Calculations on monoclinic Bi3BrSe4 (C2/m) (evaluated at temperature T = 600 K) with r²SCAN+rVV10 yield a median free path (heat carriers) of 7.2 nm, a median speed (heat carriers) of 1.3 km/s and a median lifetime (heat carriers) of 5.7 ps.